Calculations on SrCuInP2 (C2/m) with r²SCAN yield an average Bader volume of Sr of 20.0 Å^3, an average Bader volume of Cu of 15.7 Å^3, an average Bader volume of In of 23.0 Å^3 and an average Bader volume of P of 31.3 Å^3.
Calculations on K3Mg2US6 (C2/m, monoclinic) with r²SCAN yield an electron density-of-states effective mass of 8.6 m_0, an effective conduction band density of states (300 K) of 6.3e+20 per cm³, an energy of the next same-spin conduction band above the lowest conduction band of 0.00 eV, an E_CBM(opposite spin) − E_CBM of 0.35 eV, a density-of-states mass md* for holes of 25 m_0 and an effective density of states in the valence band at 300 K of 3.1e+21 per cm³.
Calculations on La2RhIn (Cmcm, orthorhombic) with r²SCAN yield an ε2^inter(3 eV) of 12 and an ε2^inter(5 eV) of 8.0.
With r²SCAN, we obtain for YPt2Ga (P63/mmc) a shear modulus of elasticity of 47.0 GPa, a Young's modulus E of 127 GPa, a Poisson coefficient of 0.35, a ρ_calc of 12.2 g/cm³, a B of 140 GPa and an elastic anisotropy index Aᵁ of 0.28.
Calculations on Pu2H3Cl (P-3m1) with r²SCAN yield a density of states at the Fermi level with spin-orbit coupling of 0.66 per eV per atom.
With r²SCAN+rVV10, we obtain for BaAgAuSb2 (I-4m2, tetragonal) a shortest Ag–Sb distance of 2.81 Å, a shortest Au–Sb distance of 2.81 Å and a shortest Ba–Ag distance of 3.73 Å.
With r²SCAN+rVV10, we obtain for Na2HgZrSe4 (P2/m, monoclinic) a heat of formation of -1.1 eV/atom.
With r²SCAN, we obtain for Pd2SnSe3 (P-3m1, trigonal) a ħω_p (intraband, unscreened) of 3.43 eV, a minimum Drude plasma frequency over polarization directions of 3.09 eV, a lowest plasmon frequency of 18.29 eV, a solar-weighted absorptance of an optically thick sample of 41 %, a fraction of daylight transmitted by a 10-nm-thick film of 21 % and a width of the energy range where the principal components of Re ε differ in sign of 0.00 eV.